Calculated properties

Formula	Symmetry	System	Functional	Remark	Result
Ga3InS4	P3m1, no. 156	-1% equibiaxial strain in (0001)	rev-vdW-DF2	-	volume 22.6 Å3/atom
AlB5N6	Cm, no. 8	under 8 GPa pressure	GFN1-xTB (tight binding)	-	calculated direct band gap 3.688 eV
CdPb4Se5	I-4m2, no. 119	-	PET-OMAD-S (machine-learned potential)	without LO-TO splitting	ω_max(Γ) 166 cm⁻¹
Zn2AsI	R3m	-	HSE06+D3(BJ)	-	calculated direct band gap 1.184 eV